amorphous hydrogenated silicon carbonitride (a-SiCN:H) containing 39 at.% hydrogen (Si₃₆N₂₂C₂₈H₅₄ model), reaction Si-C + NH3 → Si-NH2 + H-C of one molecule with one Si-C bond, one bond chosen as representative, 1.9 Å long, coordination 1 N + 3 C at the attacked Si and 1 H + 3 Si at the leaving C, angles to the bond at that C 104°, 110°, 121°
functional: r2SCAN+rVV10
remark: not checked against measurements; the glass is a bond-switching model
reactant complex energy with respect to the isolated molecule and the empty glass: 0.12 eV

a-Si₂N₂O, reaction Si-N + HBr → Si-Br + H-N of one molecule with one Si-N bond, single representative site, d(Si–N) = 1.75 Å, attacked Si coordination: 2 O + 2 N, leaving N coordination: 3 Si, ∠Si–N–Si = 131° and 132° to the breaking bond
functional: r2SCAN+rVV10
remark: not checked against measurements; a learned potential made the glass
reactant complex energy with respect to the isolated molecule and the empty glass: 1.43 eV